Simulation summary

According to r²SCAN, N_O near the a-Al2O3/a-InGa3Zn2O8 interface (3-coordinated site (all Al) in amorphous Al2O3, 0.7 Å away from interface 1) (remark: one site in one model; shallow levels aren't counted; includes a wider rearrangement of the stack; a charge that is stable in HSE06 wasn't tried in r2SCAN) has a stable charge state at the a-InGa3Zn2O8 VBM of 1 e and a defect charge state with the Fermi level at the conduction band edge of amorphous InGa3Zn2O8 of -1 e.